DFT results

O7STe2 (space group Pmn2_1, #31), V_Te defect by HSE06 (remark: further charges may be stable; The perfect crystal gains by a distortion that a defect or a carrier set off in another calculation, so it is probably unstable at 0 K, and these numbers are for the undistorted form) -> E(4-/0) - E_VBM 1.55 eV, E_CBM - E(4-/0) 2.90 eV
α-aluminium fluoride (space group R-3c, #167), S_F defect by r2SCAN with HSE06 band edges (remark: further charges may be stable) -> E(1-/0) - E_VBM 6.50 eV, E_CBM - E(1-/0) 4.01 eV
ClInS4Sb2 (space group C2/m, #12), O_Cl defect by r2SCAN+rVV10 with HSE06 band edges -> E(1-/0) - E_VBM 0.01 eV, E_CBM - E(1-/0) 2.19 eV
alpha-aluminum oxide, La_Al-Mg_Al complex by HSE06 -> E(1-/0) - E_VBM 1.49 eV, E_CBM - E(1-/0) 6.62 eV
Ca2Ge3O8 (space group C2/m, #12), V_O defect, Wyckoff position 8j (0.1, 0.22, 0.89) by DD-RSH-CAM (remark: further charges may be stable) -> E(0/2+) - E_VBM 4.29 eV, E_CBM - E(0/2+) 2.57 eV
N4SiSnZn2 (space group Pmn2_1, #31), P_Si defect by r2SCAN with HSE06 band edges -> E(0/1+) - E_VBM 2.52 eV, E_CBM - E(0/1+) 0.03 eV
chalcopyrite-type BeP2Si, V_Be defect by HSE06 (remark: further charges may be stable) -> E(0/2+) - E_VBM 0.36 eV, E_CBM - E(0/2+) 1.51 eV, E(1-/0) - E_VBM 0.61 eV, E_CBM - E(1-/0) 1.27 eV, E(2-/1-) - E_VBM 1.08 eV, E_CBM - E(2-/1-) 0.79 eV
Nb2Pd3Se8 (space group Pbam, #55), Mo_Nb defect by r2SCAN with HSE06 band edges (remark: further charges may be stable) -> E(0/1+) - E_VBM 0.76 eV, E_CBM - E(0/1+) 0.25 eV
Cu2GaInO4 (space group P-3m1, #164), Sn_In defect by r2SCAN with HSE06 band edges -> E(0/1+) - E_VBM 1.79 eV, E_CBM - E(0/1+) 0.08 eV
Cu2SSe3SnZn (space group P1, #1), Al_Zn defect by DD-RSH-CAM -> E(0/1+) - E_VBM 1.21 eV, E_CBM - E(0/1+) 0.00 eV
niobium oxytrifluoride (space group Cmcm, #63), W_Nb defect by HSE06 (remark: further charges may be stable) -> E(0/1+) - E_VBM 3.72 eV, E_CBM - E(0/1+) 0.32 eV
AcO6TmW (space group P312, #149), V_O defect by HSE06 (remark: further charges may be stable; 4f levels left out) -> E(1+/2+) - E_VBM 3.59 eV, E_CBM - E(1+/2+) 1.09 eV, E(0/1+) - E_VBM 3.82 eV, E_CBM - E(0/1+) 0.86 eV